Computed values

| Formula | Symmetry | System | Functional | Result |
|---|---|---|---|---|
| GeSeTe3Zr | Cmc21, #36 | - | HSE06+D3 | cell parameter a 3.927 Å; unit-cell edge length b 17.18 Å; c-axis length 10.41 Å; mass density 5.917 g/cm³; mean nearest-neighbour distance 2.631 Å; mean interlayer distance 8.589 Å |
| CoGeZr2(001) | P21/m, #11 | slab thickness = 6.9 Å | vdW-DF-cx | work function Φ 2.65 eV |